Calculated properties

vdW-DF-C09 predicts that a film with its surfaces parallel to the (110) planes of Li<sub>2</sub>AgCd (~9 Å thick, outermost Ag replaced by Au) has a workfunction of 3.37 eV.

r²SCAN+D3(BJ) gives a neutral Al antisite on the Te site (AlTe) (4-fold site) in NaAlTe<sub>2</sub> in Amm2 (supercell of 36 atoms) an electronic DOS in a window of about ±0.4 eV centered on the Fermi energy of 0.363 states/eV per atom.

GGA-PBE gives Sn replacing Ga (SnGa) (site 1 of 3) in ordered Ta<sub>1.5</sub>Nb<sub>1.5</sub>Ga<sub>2</sub> in Amm2 (25% Sn substitution) a cell length a of 3.572 Å, a b lattice parameter of 9.954 Å, a c-axis length of 9.919 Å, a mean distance between the dopant and its 9 nearest neighbours of 2.815 Å and a volumetric strain based on volume per atom of 4.619 %.

r²SCAN gives a neutral Pt vacancy (VPt) in Pt<sub>2</sub>Al<sub>3</sub> in P-3m1 (supercell of 30 atoms) (remark: doubtful) an electronic DOS in a window of about ±0.4 eV centered on the Fermi energy of 0.209 states/eV per atom.

PET-OMAD-S (machine-learned potential) predicts that L12 Pd<sub>3</sub>Au in Pm-3m has a bulk elastic modulus of 173 GPa.

GGA-PBE predicts that Sn replacing Zn (SnZn) (site 6 of 7) in Ag<sub>3</sub>Zn<sub>7</sub> in P3m1 (4.76% Sn substitution) has a cell length a of 2.926 Å, a c-axis length of 22.07 Å, a mean distance between the dopant and its 12 nearest neighbours of 2.933 Å and a volumetric strain based on volume per atom of 3.072 %.

GGA-PBEsol gives Cs2ClBr in P4/mmm (under +1.2% of biaxial strain in the (001) plane) a cell length a of 4.203 Å and a c-axis length of 8.262 Å.

GGA-PBE predicts that MnCoPd<sub>2</sub> in Pmmm has a min. optical phonon freq. at Γ (imag. as negative) of 95.45 cm⁻¹.

HSE03 gives the (110) surface of YScN2 in P4/mmm (9.5 Å film) a theoretical min. direct gap of 0.927 eV.

DFT-LDA predicts that SrPbHfTiO<sub>6</sub> in I-4 has a theoretical bandgap energy of 2.53 eV.

SCAN gives Cu substituting for Zn in B2 YZn in Pm-3m (1 in 16) an electronic DOS in a window of about ±0.4 eV centered on the Fermi energy of 0.778 states/eV per atom.

GGA-PBE gives ZrO2 in Ccce (under -3.6% of biaxial strain in the (110) plane) a cell length a of 4.939 Å, a b lattice parameter of 5.175 Å and a c-axis length of 5.090 Å.

DFT-LDA predicts that a neutral La vacancy in C15 LaRu2 in Fd-3m (24-atom cell) has an average outward relaxation of the first-neighbor shell around the defect of -0.094 Å and a maximum host-atom displacement Δr<sub>max</sub> of 0.217 Å.

PBE+D3(BJ) predicts that an atomically thin sheet of TaSnS<sub>4</sub> in P2/m (2 layers thick) has a workfunction of 5.55 eV.

rev-vdW-DF2 gives an atomically thin sheet of rhombohedral graphite (C) (2 layers thick) (remark: doubtful: the k-mesh, or the interpolation on it, may be too coarse; without LO-TO splitting) an ω<sub>max</sub>(Γ) of 1542 cm⁻¹.

DFT-LDA predicts that ordered WSe<sub>0.5</sub>Te<sub>1.5</sub> in P3m1 has a theoretical largest E<sub>g</sub> near the Fermi energy of 0.680 eV and a theoretical energy gap between occupied and unoccupied states of 0.680 eV.

SCAN predicts that Cd replacing Na (CdNa) (site 1 of 2) in ordered K<sub>0.2</sub>Na<sub>0.8</sub>Cl in C2/m (1/12 substitution) has a total spin moment per cell of 1 μB and a maximum local spin moment of 0.377 μB.

PBE+D3(BJ) gives an atomically thin sheet of Ga<sub>3</sub>Te<sub>2</sub>Se in Cm (2 layers thick) (remark: doubtful) a conduction band minimum below the vacuum level of 3.90 eV.

PET-MAD-S 1.6 (machine-learned potential) predicts that a neutral Se vacancy (VSe) in ZrSSe in P-6m2 (24-atom cell, chemical potentials of the pure elements) (remark: doubtful: it includes the strain energy of another functional's geometry) has an E<sub>f</sub> of 2.18 eV.

GGA-PBEsol predicts that the TaMn<sub>2</sub> Laves phase(10-10) surface (t<sub>film</sub> = 12.3 Å) (remark: doubtful) has a γ<sub>surf</sub> of 3.51 J/m^2.

HSE predicts that a neutral Ga vacancy (VGa) (site 2 of 2) in ScAlGa<sub>2</sub>N<sub>4</sub> in R3m (biaxially strained by +0.8% in the (0001) plane, cell of 32 atoms) has a theoretical largest E<sub>g</sub> near the Fermi energy of 1.478 eV, a theoretical energy gap between occupied and unoccupied states of 0.000 eV and a maximum local spin moment of 0.399 μB.

PET-OMat-S+D3(BJ) (machine-learned potential) gives a neutral Sn antisite on the Si site (SnSi) in Sn<sub>2</sub>GeSiO<sub>8</sub> in P2/m (48-atom cell, chemical potentials of the pure elements) an E<sub>f</sub> of 2.48 eV.

DFT-LDA predicts that a film with its surfaces parallel to the (001) planes of W<sub>2</sub>MoSi<sub>6</sub> (~10 Å slab cut parallel to the {100} planes of the tetragonal parent structure) has a theoretical bandgap energy of 0.00 eV.

DFT-LDA gives the Au<sub>2</sub>PbP<sub>2</sub>(110) surface in Cmcm (t<sub>film</sub> = 6.4 Å) an electronic DOS in a window of about ±0.2 eV centered on the Fermi energy of 0.373 states/eV per atom.